ScGe3S6H3 (R3m, No. 160) by DFT (PBEsol) → volume 22.1 Å³/atom
MgSc2Sn2 (P4/mbm, No. 127) by SevenNet-l3i5 (machine-learned potential) → volume 23.6 Å³/atom